optB88-vdW predicts that the (11-20) facet of TlAlPAs in P3m1 (4.1 Å thin film) has an electron affinity χ of 4.06 eV.
PET-OMat-S (machine-learned potential) gives Pb2Si4C3Ge3 in Cm an elastic Debye temperature θD of 249.3 K.
DFT (PBE) gives substitutional Sn on the Ga site (site 4 of 4) in Ga₄Al₄P₃As₅ in Pm (on 1 of 8 sublattice sites) (remark: doubtful: it includes the strain energy of another functional's geometry) a substitution energy of 1.39 eV.
r2SCAN+rVV10+SOC predicts that a sheet of ZrSnS₂Se₂ in P2/m (3L) (remark: doubtful) has a density of states within about 0.2 eV of the Fermi energy of 0.085 states/eV per atom.
r2SCAN meta-GGA gives YSbO₄ in P2/c (remark: doubtful: it includes the strain energy of another functional's geometry) a formation energy of -2.67 eV/atom.
DFT (PBEsol) gives the (11-20) facet of rhombohedral GeTe (12.5 Å thin film) a VBM depth below vacuum of 4.68 eV.
DFT (PBE) gives Al₂TaNbO₈ in Cm a volumetric mass density of 5.141 g/cc, an average nearest-neighbor distance of 1.845 Å, an a-axis lattice constant of 16.18 Å, a b-axis lattice constant of 3.610 Å, a c of 5.040 Å and an angle between the a and c axes of the conventional cell of 90.05 deg.
DFT (PBEsol) gives the (111) surface of Co in Fm-3m (6.1 Å film) a net magnetic moment μ of 1.66 μ_B/atom.